OFR2 gives orthorhombic TiNiSi (Pnma) (ε_[100] = -2%, uniaxial) a density of states within about 0.4 eV of the Fermi level of 0.528 states/eV per atom. LDA gives Li$_{8}$Ge (I4/mmm) a volume of 17 Å³ per atom. PET-OMAD-S (machine-learned potential) predicts that Li$_{3}$MgCd$_{4}$ (P-4m2) has a lowest optical phonon at the zone centre (negative if imaginary) of 37.38 cm⁻¹. HSE06 predicts that Y$_{2}$TaNbN$_{4}$O$_{2}$ (Pm) has a calculated band gap of 3.4 eV. r2SCAN gives CoGa$_{2}$ (Fddd) a formation energy of -0.2 eV per atom. PET-OMAD-S (machine-learned potential) predicts that WRu8 (I4/mmm) (+1.5% shear strain between [001] and [110]) has an energy relative to the unstrained cell of 2.072 meV/atom and a shear stress of 3.228 GPa. PBEsol gives cadmium monoxide (Fm-3m) a density of states within about 0.2 eV of the Fermi level of 0.227 states/eV per atom and a mean Fermi velocity of 2.389 10⁵ m/s. PET-OMat-S (machine-learned potential) predicts that Ta$_{2}$NbN$_{3}$ (P-6) has a lowest optical phonon at the zone centre (negative if imaginary) of 153.9 cm⁻¹. PBEsol predicts that Cu2HgSiSSe3 (Cm) (remark: doubtful: the gap is so narrow that the bands may be crossed or inverted) has a calculated band gap of 0.1 eV. SevenNet-l3i5 (machine-learned potential) predicts that TaAg$_{5}$ (P4/mmm) has an elastic constant C44 of 37.20 GPa, a Poisson's ratio (Hill average) of 0.404, a longitudinal speed of sound in a polycrystal of 3.614 km/s, a transverse speed of sound in a polycrystal of 1.454 km/s and an elastic Debye temperature of 187.2 K. HSE06+D3(BJ) predicts that C$_{54}$H$_{58}$Sn$_{2}$ (P-1) has a calculated smallest direct gap of 1.091 eV and a hole mass (harmonic mean over directions) of 1.736 m_e. PBEsol gives SrIr$_{3}$In$_{2}$ (P6/mmm) a formation energy of -0.1 eV per atom. r2SCAN predicts that Sr$_{2}$Cu$_{2}$ZrSe$_{5}$ (C2/m) (ε_[010] = +1.5%, uniaxial) has a volume of 24 Å³ per atom. r2SCAN predicts that Sr8SnPbO12 (R-3) (+2% uniaxial strain along [11-20]) has a volume of 16 Å³ per atom. MACE-MPA-0 (machine-learned potential) predicts that Ag$_{4}$Sn$_{3}$Se$_{8}$ (R-3m) has a volume of 26 Å³ per atom. PBEsol gives Sn$_{2}$Hg$_{3}$Se$_{2}$Te$_{3}$ (C2/m) a density of states within about 0.2 eV of the Fermi level of 0.298 states/eV per atom.